DFT results

When C5Ti8 in R-3m, #166 ((0001) biaxial strain, ε = -2.25%) is calculated with MACE-MPA-0 (machine-learned potential), the E_strained − E_unstrained is 16.24 meV atom⁻¹ and the ⟨σ∥⟩ (tension positive) is -9.599 GPa.

We ran rev-vdW-DF2 on ordered W0.25Mo0.75Se2 in Pmm2, #25 ((010) biaxial strain, ε = -3.6%) and found that its E_strained − E_unstrained is 39.37 meV atom⁻¹ and its ⟨σ∥⟩ (tension positive) is -8.861 GPa.

When Li4NH in I41/a (+2% biaxial strain in the (100) plane, other dimensions held) is calculated with PBEsol, the E_strained − E_unstrained is 2.909 meV atom⁻¹ and the ⟨σ∥⟩ (tension positive) is 2.365 GPa.

When cubic titanium monocarbide (ε_[001] = +1%, uniaxial) is calculated with MEAM (force field), the E_strained − E_unstrained is 1.603 meV atom⁻¹ and the uniaxial stress σ (positive in tension) is 4.706 GPa.

When HfO8Si2Sn in I-4m2, #119 ((110) biaxial strain, ε = -2%) is calculated with SevenNet-l3i5 (machine-learned potential), the E_strained − E_unstrained is 8.532 meV atom⁻¹ and the ⟨σ∥⟩ (tension positive) is -6.279 GPa.

When InKS2 in R-3m, #166 (ε_biax = +1.5% in the (0001) plane, all other strains zero) is calculated with MACE-MPA-0 (machine-learned potential), the E_strained − E_unstrained is 3.892 meV atom⁻¹ and the ⟨σ∥⟩ (tension positive) is 1.635 GPa.

When ordered Ta1.5Nb0.5O5 in Pm, #6 (ε_[010] = +0.5%, uniaxial) is calculated with PBE, the E_strained − E_unstrained is 0.618 meV atom⁻¹ and the uniaxial stress σ (positive in tension) is 3.135 GPa.

When ordered Sn0.3Ge0.3Si0.4 in Imm2, #44 ((100) biaxial strain, ε = +3.6%) is calculated with PBE, the E_strained − E_unstrained is 22.83 meV atom⁻¹ and the ⟨σ∥⟩ (tension positive) is 3.656 GPa.

When LiN3Si2 in Cmc21, #36 (applied [100]–[001] shear of +3.38%) is calculated with PET-OMat-S (machine-learned potential), the E_strained − E_unstrained is 3.694 meV atom⁻¹ and the τ_shear is 3.479 GPa.

We ran Tersoff (force field) on 19H-carborundum ((11-20) biaxial strain, ε = +0.75%) and found that its E_strained − E_unstrained is 1.928 meV atom⁻¹ and its ⟨σ∥⟩ (tension positive) is 4.155 GPa.

When ordered Ba0.5Sr0.5Hf0.5Ti0.5O3 in Pmm2, #25 (ε_biax = -4.5% in the (001) plane, all other strains zero) is calculated with LDA, the E_strained − E_unstrained is 87.63 meV atom⁻¹ and the ⟨σ∥⟩ (tension positive) is -26.49 GPa.

We ran PET-MAD-S 1.6 (machine-learned potential) on an isolated sheet of O4PbSn3 (uniaxial ΔL/L0 = -0.8% along the in-plane direction orthogonal to a shortest lattice vector) and found that its E_strained − E_unstrained is 0.660 meV atom⁻¹ and its uniaxial membrane stress (negative in compression) is -0.701 N/m.

When cubic cesium lead trifluoride in Pm-3m, #221 ((001) biaxial strain, ε = +0.75%) is calculated with PBE+D3, the E_strained − E_unstrained is 0.773 meV atom⁻¹ and the ⟨σ∥⟩ (tension positive) is 0.699 GPa.

When Mg2SnSiO6 in R3 (+3.6% uniaxial strain along [0001], other dimensions held) is calculated with r2SCAN, the E_strained − E_unstrained is 10.81 meV atom⁻¹ and the uniaxial stress σ (positive in tension) is 9.387 GPa.

When an isolated sheet of HfSeTe (biaxial in-plane strain ε = +4.8%) is calculated with r2SCAN, the E_strained − E_unstrained is 43.73 meV atom⁻¹ and the mean in-plane stress (σxx + σyy)/2 (negative in compression) is 3.182 N/m.

When Ag2CuSn in P21/m, #11 ((100) biaxial strain, ε = +3%) is calculated with PET-OMAD-S (machine-learned potential), the E_strained − E_unstrained is 7.816 meV atom⁻¹ and the ⟨σ∥⟩ (tension positive) is 2.443 GPa.

We ran rigid-ion Morse (force field) on ordered BaZr0.5Ti0.5O3 in P4/mmm, #123 ((100) biaxial strain, ε = +3%) and found that its E_strained − E_unstrained is 24.88 meV atom⁻¹ and its ⟨σ∥⟩ (tension positive) is 9.181 GPa.

When Bi3LiSe6Tl2 in C2/m, #12 ((010) biaxial strain, ε = +0.75%) is calculated with PBE, the E_strained − E_unstrained is 0.584 meV atom⁻¹ and the ⟨σ∥⟩ (tension positive) is 0.478 GPa.

We ran GFN1-xTB (tight binding) on wurtzite GaAs in P63mc (-2% biaxial strain in the (10-10) plane) and found that its E_strained − E_unstrained is 6.930 meV atom⁻¹ and its ⟨σ∥⟩ (tension positive) is -2.371 GPa.

When Ga4Se3S in R3m (+1.6% biaxial strain in the (0001) plane, other dimensions held) is calculated with PET-OMat-S+D3(BJ) (machine-learned potential), the E_strained − E_unstrained is 4.491 meV atom⁻¹ and the ⟨σ∥⟩ (tension positive) is 1.825 GPa.

We ran LAK on CdZn3O4 in P3m1 (-1.5% biaxial strain in the (0001) plane) (remark: doubtful: it includes the strain energy of another functional's geometry) and found that its E_strained − E_unstrained is 12.28 meV atom⁻¹.

When KBiHf2O6 in Amm2 (+0.8% biaxial strain in the (001) plane) is calculated with PET-OMAD-S (machine-learned potential), the E_strained − E_unstrained is 1.601 meV atom⁻¹ and the ⟨σ∥⟩ (tension positive) is 2.287 GPa.

We ran MACE-MPA-0 (machine-learned potential) on Si4TiV2W in Pmm2, #25 ((100) biaxial strain, ε = -1.5%) and found that its E_strained − E_unstrained is 2.717 meV atom⁻¹ and its ⟨σ∥⟩ (tension positive) is -0.694 GPa.

When HfPtPd2Ge2 in P2/m (+2.4% shear strain between [100] and [010]) is calculated with PET-OMAD-S (machine-learned potential), the E_strained − E_unstrained is 1.284 meV atom⁻¹ and the τ_shear is 1.071 GPa.

When InGaZnO4 (indium gallium zinc oxide) in R3m, #160 (+3% strain along the [0001] axis, no transverse cell relaxation) is calculated with PBEsol, the E_strained − E_unstrained is 7.583 meV atom⁻¹ and the uniaxial stress σ (positive in tension) is 7.205 GPa.

We ran PBE+D3(BJ) on 15R-zinc(II) sulfide in R3m, #160 (ε_[1-100] = -1%, uniaxial) and found that its E_strained − E_unstrained is 0.522 meV atom⁻¹ and its uniaxial stress σ (positive in tension) is -0.909 GPa.

When LiRh3 in Imm2, #44 ((100) biaxial strain, ε = -1.6%) is calculated with PBE (remark: doubtful), the E_strained − E_unstrained is 7.981 meV atom⁻¹.

When CGe2O2 in I-4m2, #119 ((001) biaxial strain, ε = -1%) is calculated with LDA, the E_strained − E_unstrained is 2.238 meV atom⁻¹ and the ⟨σ∥⟩ (tension positive) is -3.175 GPa.

We ran PBEsol on N6Ta5 in P63/mcm, #193 (ε_biax = +2% in the (0001) plane, all other strains zero) and found that its E_strained − E_unstrained is 19.20 meV atom⁻¹ and its ⟨σ∥⟩ (tension positive) is 13.64 GPa.

When SiO2 (silicon dioxide) in P6222, #180 ((10-10) biaxial strain, ε = +1.6%) is calculated with non-SCC DFTB (tight binding), the E_strained − E_unstrained is 4.475 meV atom⁻¹ and the ⟨σ∥⟩ (tension positive) is 3.439 GPa.

We ran PBEsol on rock-salt LaP in Fm-3m (+3% biaxial strain in the (001) plane) and found that its E_strained − E_unstrained is 26.29 meV atom⁻¹ and its ⟨σ∥⟩ (tension positive) is 4.961 GPa.

We ran PET-MAD-S 1.6 (machine-learned potential) on rhombohedral barium titanium oxide (ε_biax = +1.6% in the (0001) plane, all other strains zero) and found that its E_strained − E_unstrained is 6.077 meV atom⁻¹ and its ⟨σ∥⟩ (tension positive) is 4.470 GPa.